r2SCAN meta-GGA gives an O atom (bonded to 1 In and 1 Ga; to 1 In, 1 Ga and 1 Zn without the defect; 2.99 Å from the defect) at an O vacancy holding two H (charge 0; as two H on metals; the missing O was bonded to 2 In and 1 Zn; nearest metals In at 2.0 Å, In at 2.1 Å, Zn at 2.2 Å, Ga at 2.9 Å and Zn at 3.3 Å) in a-InGaZnO4 cooled at a rate of 3 × 10¹² K/s (remark: such values missed their lab check; a learned potential made the glass) a ¹⁷O quadrupole coupling constant (C_Q) of 5.15 MHz and an electric field gradient asymmetry parameter of 0.37.